DFT results

Sr2AgZn (space group Fm-3m, #225); DFT-LDA; elastic constant C44: 23.38 GPa; Poisson's ratio (Voigt–Reuss–Hill average): 0.276; isotropic aggregate V_P: 3.382 km s⁻¹; transverse wave speed c_T in a polycrystalline solid: 1.881 km s⁻¹; Debye temperature (elastic): 208.6 K
YScCu6 (space group P4/mmm, #123); optB88-vdW; electronic density of states near the Fermi level (within about 0.2 eV): 0.607 states/eV per atom
VWGe2Si2 (space group C2/m, #12), in the TaWGe2Si2 lattice; r²SCAN; electron-phonon interaction constant lambda: 0.253; electronic MFP λ_e (T = 300 K): 8.292 nm
NaAlSbH (space group R3m, #160); r2SCAN+D3(BJ) (remark: doubtful: it includes the strain energy of another functional's geometry); E_f: -0.31 eV per atom
PbSnSTe (space group C2/m, #12); SG4; E_f: -0.38 eV per atom
MnPbSeTe (space group P4mm); optB88-vdW (remark: not the ground state); electronic density of states near the Fermi level (within about 0.4 eV): 0.222 states/eV per atom; spin polarisation near the Fermi level: -38.81 %; maximum local spin moment: 4.284 Bohr magnetons
Sc2InYN4 (space group R-3m, #166); GGA-PBEsol; elastic constant C13: 98.36 GPa; elastic constant C33: 369.8 GPa; elastic constant C44: 104.7 GPa; Poisson's ratio (Voigt–Reuss–Hill average): 0.241; isotropic aggregate V_P: 7.706 km s⁻¹; transverse wave speed c_T in a polycrystalline solid: 4.499 km s⁻¹
RuIr (space group P3m1); r²SCAN; volume: 13.9 Å^3/atom